CsCl-type BeCo, Fe on the Be site, 1 in 16 by GGA-PBE (remark: doubtful) => average DOS within approximately ±0.4 eV of the Fermi level 0.885 states/eV per atom, spin polarisation of the electronic states near the Fermi level -27.41 %, net μ_spin per cell 7.378 Bohr magnetons, maximum atom-resolved spin moment 2.120 Bohr magnetons
Fe in Fm-3m, (110) surface, 4.8 Å film by GGA-PBEsol (remark: doubtful) => surface energy per unit area 3.55 J m⁻²; vs lab value: Fe (α (bcc), Im-3m): mean surface energy = 2.2 J/m²
ordered PbSe₀.₇₅S₀.₂₅ in No. 221 by MACE-MPA-0 (machine-learned potential) => G_VRH 22.32 GPa, Young's modulus (Voigt–Reuss–Hill average) 57.49 GPa, energy relative to the composition-weighted average of PbS and PbSe in their Fm3̄m forms 4.735 meV atom⁻¹, Poisson's ratio (Voigt–Reuss–Hill average) 0.288, isotropic aggregate VP 3.118 km/s, speed of sound (shear waves, polycrystal) 1.701 km/s
Ba₂ZrTiO₆ in No. 99 by r²SCAN => E_form -3.51 eV atom⁻¹